Ba₃MoN₃(2-1-13) slab in R-3, #148
functional: r²SCAN
specific surface energy: 0.54 J/m²

MnIr2 in Cmmm, (311) surface, no spin
functional: r²SCAN
specific surface energy: 2.61 J/m²

Ti₄TaMo in C2/m, #12
functional: r²SCAN
E_form: -0.02 eV per atom

HfNi₄P₂(2 1 1) slab in P4₂/mnm, #136, NSP calculation
functional: r²SCAN
specific surface energy: 1.83 J/m²

Be₁₆SnSi₁₅As₃₂ in I-4, #82
functional: r2SCANh
E_form: -0.31 eV per atom

BaGeSi₃O₉(11-20) slab in P-6c2, #188, against: GaN
functional: band alignment (HSE06, as a correction to r2SCAN+rVV10)
HSE06 CBO vs. GaN: -0.14 eV
HSE06 hole injection barrier from GaN: 2.95 eV
barrier height min(Φe, Φh) from GaN at the HSE06 level: -0.14 eV

Mg₂Zn₃Se₅ in I-4m2, #119
functional: r2SCAN+rVV10
average volume per atom: 23.9 Å³ per atom

UReB4 in Pbam, (041) surface
functional: r2SCAN+rVV10
specific surface energy: 2.85 J/m²

Sr3Cu20Sb11 in F-43m, (100) surface, slab: large
functional: r²SCAN
DFT-r2SCAN H₂O adsorption energy: -0.75 eV
DFT-r2SCAN NH₃ adsorption energy: -0.80 eV
ΔEad(H₂O) − ΔEad(NH₃) from DFT with r²SCAN: 0.047 eV

NaAlTe₃ in P2₁/c, #14
functional: r2SCAN+rVV10
density: 4.23 g/cm^3
energy above the lowest-energy combination of other phases: 41 meV atom⁻¹
crystal binding energy relative to isolated atoms: 3.10 eV per atom

FeCo₆(1 0 7) slab in I4/mmm, #139, slab: large
functional: RPBE
RPBE adsorption energy of O: -0.33 eV

Nb₃As in Pm-3n, #223
functional: r²SCAN
modulus of rigidity (G): 92 GPa
elastic modulus (E): 238 GPa

Ta₅W₃(1 1 0) slab in P4/mmm, #123
functional: r²SCAN
non-dissociative N₂ adsorption energy with the r2SCAN functional: -2.92 eV

CsRb7Na16Sb8Se32 in I-42m, (100) surface
functional: r²SCAN
specific surface energy: 0.26 J/m²

ScTe₅ in Cmcm, #63
functional: r2SCAN+rVV10
average volume per atom: 33.6 Å³ per atom

cotunnite-type barium bromochloride
functional: r2SCAN+rVV10
magnetic moment per atom: 0.00 Bohr magnetons per atom

K2AgNbS4 in Fddd
functional: r²SCAN
r2SCAN electronic dielectric constant: 4.06

Fe₂₁Al₂B₆ in Fm-3m, #225, Cl at an interstitial site (Clᵢ)
functional: r²SCAN
binding energy Eb of one inserted Cl atom: -3.23 eV
ΔV_rel(Cl_i): 15.2 Å^3
change in total cell magnetisation on addition of one chlorine atom: 1.35 μB

BaSrHfZrO₆ in F-43m, #216
functional: HSE
computed bandgap: 5.01 eV

Sn₅Te₇(1 0 1) slab in C2/m, #12
functional: r2SCAN+rVV10
vacuum work function: 5.01 eV

FeCo4Al in P4/nmm
functional: r²SCAN
modulus of rigidity (G): 104 GPa
elastic modulus (E): 263 GPa

Fe₁₅GaGe₄ in P4/mmm, #123
functional: r²SCAN
modulus of rigidity (G): 72 GPa
elastic modulus (E): 188 GPa

TlCa₂Cl₅ in Cmcm, #63
functional: r2SCAN+rVV10
E_form: -2.39 eV per atom

CuAlGeS₄ in I-4, #82, neutral S vacancy (V_{S}), at the S-rich extreme
functional: r2SCAN+rVV10
formation enthalpy: 2.51 eV